Simulation summary

- lone C ad-atom on Nb(100): r2SCAN+rVV10 nearest-neighbor Nb distance at the lowest-energy site 2.17 Å, vertical adatom height in the most favourable adsorption site, referenced to the clean surface's outermost atom 0.67 Å, Bader charge at the most stable site -1.72 e, abs(ms) of the adatom from Hirshfeld partitioning, lowest-energy adsorption site 0.00 μ_B